Calculations on the intrinsic stacking fault (ISF) on (111) in SiC (silicon carbide) (F4̄3m, #216) (electron concentration 10×10²⁰ cm⁻³) with PBEsol on r²SCAN geometries (remark: not checked against measurements) yield a fault energy per unit area of 59.2 mJ/m².
With optB88-vdW//rev-vdW-DF2, we obtain for transfer of one Cl atom from adsorbed cyclo[C(CH₂CH₃)(SiCl₂)CHCHCHCH] to the surface, giving cyclo[C(CH₂CH₃)(SiCl)CHCHCHCH]*, on the silicon-terminated (111) facet of CoSi₂ (remark: not checked against measurements) a reaction energy for separately adsorbed reactants and products of -0.09 eV.